Calculated properties

1. Ta3W3C5 [Cm], on the lattice of Hf3W3C5: r²SCAN electronic DOS in a window of about ±0.4 eV centered on the Fermi energy 0.373 states/eV per atom
2. Pb4S2SeTe [Pm], +2.25% biaxial strain in the (100) plane, other dimensions held: r²SCAN+rVV10 me* 0.30 m_e
3. In2GaAlN4 [P2_1], +3% shear strain between [100] and [010]: GGA-PBEsol mean nearest-neighbour distance 1.963 Å, minimum distance from Al to its nearest neighbors 1.876 Å, largest Al–ligand distance in the first coordination shell 1.959 Å
4. Sr2AlSbO6 [Fm-3m], at 20 GPa: PBE+D4 mean atomic volume 11 Å³ per atom
5. NbP [P6_3/mmc]: TPSS mean atomic volume 16 Å³ per atom
6. ScHfFe4 [F-43m]: GGA-PBEsol mean atomic volume 14 Å³ per atom
7. TiSi3O8 [P3m1], +3% biaxial strain in the (10-10) plane: SevenNet-l3i5 (machine-learned potential) energy difference ΔE with respect to the unstrained lattice 18.89 meV per atom, mean in-plane normal stress in the tension-positive convention 5.337 GPa
8. Sc4AlGaN6 [P4/nmm], -1.5% biaxial strain in the (100) plane: PET-OMAD-S (machine-learned potential) mean atomic volume 10 Å³ per atom
9. SrPbHf2O6 [P4/mmm]: GGA-PBEsol bulk modulus K 178 GPa
10. LaIr3Si2 [P6/mmm]: vdW-DF min. optical phonon freq. at Γ (imag. as negative) 59.96 cm^-1
11. WN [P6_3/mmc]: GGA-PBEsol a 2.835 Å, length of lattice vector c 11.51 Å, mass per unit volume 16.40 g cm⁻³, mean nearest-neighbour distance 2.162 Å, minimum distance from W to its nearest neighbors 2.144 Å, largest W–ligand distance in the first coordination shell 2.216 Å [expt.: WN (phase not stated): density 15940 kg/m³]
12. Fe2Co3Ni3 [P-4m2], -2% biaxial strain in the (001) plane: PET-OMat-S (machine-learned potential) mean atomic volume 11 Å³ per atom